{"formula": "α-cristobalite SiO2(101) with 4.9 Q³ silanols per nm²", "case": "reaction O-[C3H9Si]* + MoO2Cl2 → O-MoOCl2(O[C3H9Si])* at a full inhibitor layer of (dimethylamino)trimethylsilane (bound by SiMe3(NMe2) + H* → SiC3H9* + C2H7N; 2.5 per nm²), less one molecule per cell,, 1.63 nm² of surface per supercell", "xc": "ωB97M-V//r2SCAN+rVV10", "remark": "not checked against measurements", "transition-state energy referenced to the reactants at infinite separation [eV]": 1.46, "E_a from the adsorbed state [eV]": 2.20, "ΔE, separated reactants → adsorbed products [eV]": -0.41}
{"formula": "surface reaction Si3H8(ads) + I(ads) → SiH3SiH2SiH2(ads) + HI(ads) on Si-terminated TiSi(210) (lattice parameters b < c < a)", "xc": "harmonic transition-state theory on rev-vdW-DF2", "remark": "this method missed its lab check on barriers; an adsorbate has partly split", "log10(k_f/s⁻¹) at 200 °C, per site at unit coverages": 1.1, "log10(k_f/s⁻¹) at 300 °C, per site at unit coverages": 3.2, "log10(k_f/s⁻¹) at 400 °C, per site at unit coverages": 4.7, "log₁₀(k_−1/s⁻¹), reverse step, per site with θ = 1 for each reacting adsorbate, T = 300 °C": 10.1}
{"formula": "interstitial O2 in a-In2O3", "case": "site adjoining a void, optimized at q = 0 to O2 of spin multiplicity 3, one O with a 2.50 Å bond to In, the other with no M–O bond, ε_F at the CBM, chemical potential from O2 gas", "xc": "HSE06 (relaxed in HSE06)", "remark": "a learned potential made the glass; not checked against measurements, and a related check on crystals missed; without dispersion; one site in one model; includes a lasting rearrangement of the glass", "E_form, charge state -2 [eV]": 0.03}
{"formula": "clean NiAl(110) surface", "case": "Si atom (bonded to H and N, and to 2 Ni of the surface) of intact adsorbed SiH3(NEt2), θ = 1.08 nm⁻²", "xc": "RPBE ΔSCF on r2SCAN+rVV10 geometries", "remark": "not checked against measurements", "core-level Si 2p3/2 binding-energy shift (relative to Si bonded to 3 H and N in gaseous SiH3(NEt2), after adding the adsorbate-free surface's work function) [eV]": -1.20}
{"formula": "(110) surface of molybdenum with a 2×1 superstructure of oxygen in threefold hollows at half-monolayer coverage", "case": "surface Mo atom (bonded to O and 10 Mo, and to C of the adsorbate; 1.1 Å below the adsorbate-free surface's top heavy atom) beside intact adsorbed HfCp2Me2, θ = 0.89 nm⁻²", "xc": "RPBE ΔSCF on r2SCAN+rVV10 geometries", "remark": "its lab check passed, but had no case like this; at best metastable, as a reacted form is lower", "Mo 3d5/2 core-level binding energy (CLBE, Fermi-level reference, aligned to one measured peak) [eV]": 228.08, "Mo 3d5/2 core-level shift with respect to the substrate line [eV]": 0.18}
{"formula": "monoclinic HfO2", "sg": "P21/c", "case": "F on O's site next to a vacancy of O, charge 0, spin 1/2, on the O site with 4 Hf at a mean 2.20 Å and the O site with 3 Hf at a mean 2.08 Å, about C1 symmetry, nucleus: F with 3 Hf at 2.13 to 2.26 Å, part of the defect, 2.21 Å from the atom with the most spin", "xc": "PBEsol on HSE06 geometries", "remark": "in a test radical the isotropic part was over 25% off the all-electron value", "Fermi contact hyperfine constant for ¹⁹F [MHz]": 18.7, "b(¹⁹F) in A∥ = a + 2b [MHz]": 18.9}
{"formula": "clean (001) surface of C54-type TiSi2", "case": "tetrakis(dimethylamido)hafnium adsorbed on a full inhibitor layer of butanal (bound by butanal → C4H7O* + H*; 3.8 per nm²), less one molecule per cell,, 1.57 nm² periodic slab, gas held at 10 Pa", "xc": "transition-state theory on rev-vdW-DF2//r2SCAN+rVV10", "remark": "not checked against measurements; the inhibitors move aside, over an unknown barrier; the slab has a lower form; with estimated vibrations", "log10 of the equilibrium fractional coverage of the molecular (non-dissociated) precursor state at 250 °C, ignoring its reactions": -6.4}
{"formula": "pseudomorphic V film on Al(111)", "xc": "rev-vdW-DF2", "remark": "the same calculation in r2SCAN+rVV10 missed its lab check on wetting; the program warned about an electronic state", "E_b per atom at 1 ML vs. free atoms (positive = bound) [eV]": 4.53}